Calculated properties

Crystal, System, Functional, Remark, Initial-state O 1s core-level binding energy shift relative to the O average in the defect-free film [eV], "Initial-state contribution to the O 1s binding energy shift, referenced to the same atom with no defect present [eV]"
amorphous InGaZnO4, "O atom (bonded to 3 In and 1 Zn; 3.11 Å from the defect) at an O vacancy holding two H (charge +2; as one H on metal and a hydroxyl; the missing O was bonded to 2 In and 1 Zn; nearest metals In at 2.0 Å, In at 2.3 Å, Zn at 2.7 Å, Ga at 3.4 Å and Ga at 3.6 Å)", r²SCAN, "not checked against measurements; a learned potential made the glass; the structure isn't a minimum in HSE06; without the cell's charged background, about 0.2 eV higher per unit of positive charge; with the core hole its sign may differ", 0.49, 0.09